Q: What does r²SCAN+rVV10 give for Mn2TiK3Sb3Te in Cm, no. 8?
A: The theoretical density is 3.69 g/cm3, the signed distance to the hull of all other phases (positive above) is 166 meV atom⁻¹ and the energy of cohesion is 3.07 eV per atom.

Q: What does r²SCAN give for TaZr2Co2N5 in Cm, no. 8?
A: The theoretical density is 8.26 g/cm3 and the energy of cohesion is 6.35 eV per atom.

Q: What does r²SCAN+rVV10 give for GaGe2Sb in I-42d, no. 122?
A: The theoretical density is 5.44 g/cm3, the signed distance to the hull of all other phases (positive above) is 111 meV atom⁻¹ and the energy of cohesion is 3.48 eV per atom.

Task: estimate the r²SCAN result for Cs4SiTe4 in P-43n.
Answer: theoretical density 4.00 g/cm3, signed distance to the hull of all other phases (positive above) -22 meV atom⁻¹ and energy of cohesion 2.89 eV per atom

Q: What does r²SCAN give for ZrSr3Se5 in C2/c, no. 15?
A: The theoretical density is 4.48 g/cm3, the signed distance to the hull of all other phases (positive above) is 115 meV atom⁻¹ and the energy of cohesion is 4.63 eV per atom.

Task: estimate the r²SCAN result for In4YN5 in P2_1, no. 4.
Answer: theoretical density 6.39 g/cm3, signed distance to the hull of all other phases (positive above) 53 meV atom⁻¹ and energy of cohesion 4.18 eV per atom

Q: What does r²SCAN+rVV10 give for Sn3AlSb3 in P3m1, no. 156?
A: The theoretical density is 6.10 g/cm3, the signed distance to the hull of all other phases (positive above) is 17 meV atom⁻¹, the energy of cohesion is 3.28 eV per atom and the DOS at the Fermi level is 0.27 per eV per atom.

Task: estimate the r²SCAN result for In2Ca2SrN4 in Cmmm, no. 65.
Answer: theoretical density 4.85 g/cm3, signed distance to the hull of all other phases (positive above) 109 meV atom⁻¹ and energy of cohesion 3.93 eV per atom

When Hf2Si (I4/mcm) is measured, the density is 11.7 g/cm³ (tetragonal, calculated from lattice constants).
Q: What does r²SCAN give for Hf2Si in I4/mcm?
A: The theoretical density is 11.50 g/cm3, the energy of cohesion is 6.59 eV per atom and the DOS at the Fermi level is 0.384 per eV per atom.

Q: What does r²SCAN+rVV10 give for Ru2AgP3 in Pm?
A: The theoretical density is 7.57 g/cm3, the signed distance to the hull of all other phases (positive above) is 71 meV atom⁻¹, the energy of cohesion is 5.03 eV per atom and the DOS at the Fermi level is 0.18 per eV per atom.

Task: estimate the r²SCAN+rVV10 result for Rh2GeS5 in P2/m, no. 10.
Answer: theoretical density 4.98 g/cm3, signed distance to the hull of all other phases (positive above) -51 meV atom⁻¹ and energy of cohesion 4.49 eV per atom

Q: What does r²SCAN+rVV10 give for ZnSr2GeS5 in Pbca, no. 61?
A: The theoretical density is 3.77 g/cm3, the signed distance to the hull of all other phases (positive above) is 10 meV atom⁻¹ and the energy of cohesion is 4.27 eV per atom.

Task: estimate the r²SCAN result for ZrRhAlO5 in Pbca, no. 61.
Answer: theoretical density 6.10 g/cm3, signed distance to the hull of all other phases (positive above) 67 meV atom⁻¹ and energy of cohesion 6.28 eV per atom

Task: estimate the r²SCAN+rVV10 result for ordered MgTe0.5Se0.5 in I-42d, no. 122.
Answer: theoretical density 3.59 g/cm3, signed distance to the hull of all other phases (positive above) 22 meV atom⁻¹ and energy of cohesion 3.44 eV per atom

When FeAgS2 (I-42d) is measured, the density is 4.53 g/cm³ (chalcopyrite).
Q: What does r²SCAN give for chalcopyrite-type FeAgS2?
A: The theoretical density is 4.55 g/cm3 and the energy of cohesion is 3.80 eV per atom.

Task: estimate the r²SCAN result for Sb2SiS6 in Fdd2, no. 43.
Answer: theoretical density 3.03 g/cm3, signed distance to the hull of all other phases (positive above) 1 meV atom⁻¹ and energy of cohesion 3.47 eV per atom

Q: What does r²SCAN give for GaTh2Si3 in Imm2, no. 44?
A: The theoretical density is 8.16 g/cm3, the energy of cohesion is 5.42 eV per atom and the DOS at the Fermi level is 0.609 per eV per atom.

Q: What does r²SCAN give for Bi2TlK2F10 in P2_1/c, no. 14?
A: The theoretical density is 5.88 g/cm3, the signed distance to the hull of all other phases (positive above) is 28 meV atom⁻¹ and the energy of cohesion is 3.76 eV per atom.

Q: What does r²SCAN+rVV10 give for PdLa2S5 in Pnma, no. 62?
A: The theoretical density is 5.19 g/cm3, the signed distance to the hull of all other phases (positive above) is 61 meV atom⁻¹ and the energy of cohesion is 5.23 eV per atom.

Task: estimate the GGA-PBEsol result for Ni4SbAs3 in Cmcm.
Answer: theoretical density 8.25 g/cm3, signed distance to the hull of all other phases (positive above) 23 meV atom⁻¹ and DOS at the Fermi level 0.56 per eV per atom

Task: estimate the r²SCAN+U+rVV10 result for MnHg2F6 in P2_1/c, no. 14.
Answer: theoretical density 8.56 g/cm3 and signed distance to the hull of all other phases (positive above) 21 meV atom⁻¹

Q: What does r²SCAN give for Al2BaGe in P2_1/m, no. 11?
A: The theoretical density is 4.39 g/cm3, the signed distance to the hull of all other phases (positive above) is 48 meV atom⁻¹, the energy of cohesion is 3.68 eV per atom and the DOS at the Fermi level is 0.28 per eV per atom.

Q: What does r²SCAN+rVV10 give for Mg2OF2 in R-3m, no. 166?
A: The theoretical density is 3.22 g/cm3, the signed distance to the hull of all other phases (positive above) is 90 meV atom⁻¹ and the energy of cohesion is 5.09 eV per atom.

Q: What does r²SCAN give for Zn3Ti2N4 in R3m?
A: The theoretical density is 5.32 g/cm3, the signed distance to the hull of all other phases (positive above) is 196 meV atom⁻¹, the energy of cohesion is 4.41 eV per atom and the DOS at the Fermi level is 0.09 per eV per atom.

Q: What does r²SCAN give for Cu5InO4 in I222?
A: The theoretical density is 6.03 g/cm3, the signed distance to the hull of all other phases (positive above) is 122 meV atom⁻¹, the energy of cohesion is 4.05 eV per atom and the DOS at the Fermi level is 0.07 per eV per atom.

Q: What does r²SCAN give for GaPtFe in P6_3/mmc, no. 194?
A: The theoretical density is 12.43 g/cm3, the signed distance to the hull of all other phases (positive above) is 88 meV atom⁻¹, the energy of cohesion is 4.77 eV per atom and the DOS at the Fermi level is 0.53 per eV per atom.

Q: What does r²SCAN+rVV10 give for AlPtBiSe4 in P-1, no. 2?
A: The theoretical density is 7.06 g/cm3, the signed distance to the hull of all other phases (positive above) is 149 meV atom⁻¹ and the energy of cohesion is 3.81 eV per atom.

Q: What does r²SCAN give for YTiN2 in C2/m?
A: The theoretical density is 5.68 g/cm3, the signed distance to the hull of all other phases (positive above) is 86 meV atom⁻¹, the energy of cohesion is 6.46 eV per atom and the DOS at the Fermi level is 0.31 per eV per atom.

Task: estimate the r²SCAN result for Y3CuO5 in P21/m.
Answer: theoretical density 5.29 g/cm3, signed distance to the hull of all other phases (positive above) 58 meV atom⁻¹ and energy of cohesion 6.64 eV per atom

Q: What does r²SCAN give for SrCa2BiN3 in Cmm2?
A: The theoretical density is 3.91 g/cm3, the signed distance to the hull of all other phases (positive above) is 69 meV atom⁻¹, the energy of cohesion is 4.03 eV per atom and the DOS at the Fermi level is 0.09 per eV per atom.

Q: What does r²SCAN give for Ta7Si in P2_1/m, no. 11?
A: The theoretical density is 15.41 g/cm3, the signed distance to the hull of all other phases (positive above) is 27 meV atom⁻¹, the energy of cohesion is 7.76 eV per atom and the DOS at the Fermi level is 0.91 per eV per atom.

Q: What does r²SCAN+rVV10 give for NbO4C in R-3m, no. 166?
A: The theoretical density is 3.52 g/cm3, the signed distance to the hull of all other phases (positive above) is 348 meV atom⁻¹, the energy of cohesion is 6.19 eV per atom and the DOS at the Fermi level is 0.17 per eV per atom.